Zn/Ti co-substituted Al0.67Sc0.33N in the layered hexagonal phase, kept flat, with cation-site fractions of 2.08% and 2.08%, respectively, stress-free, one quasi-random Al30Sc16TiZnN48 cell / r²SCAN (remark: not checked against measurements) / lattice constant a: 3.439 Å / cell parameter c: 4.299 Å
Sr+Ge co-substituted AlN in the zinc blende structure (cation site fractions: Sr 4.17%, Ge 4.17%), stress-free, one quasi-random Al44Sr2Ge2N48 cell / r2SCAN+rVV10 (remark: not checked against measurements) / lattice constant a: 4.415 Å
wz-ZnO with a cation-site Cd concentration of 8.33%, (0001) film at +3% biaxial strain, one quasi-random Zn44Cd4O48 cell / LDA (remark: not checked against measurements) / lattice constant a: 3.314 Å / cell parameter c: 5.010 Å
Zn/Si co-substituted AlN in the layered hexagonal phase, kept flat, with cation-site fractions of 16.7% and 16.7%, respectively, clamped to the wurtzite phase's (0001) plane at +2% biaxial strain, one quasi-random Al32Zn8Si8N48 cell / GGA-PBEsol (remark: not checked against measurements) / lattice constant a: 3.167 Å / cell parameter c: 4.417 Å
Mg+W co-substituted GaN in the zinc blende structure (cation site fractions: Mg 25%, W 8.33%), stress-free, one quasi-random Ga32Mg12W4N48 cell / GGA-PBEsol (remark: not checked against measurements) / lattice constant a: 4.576 Å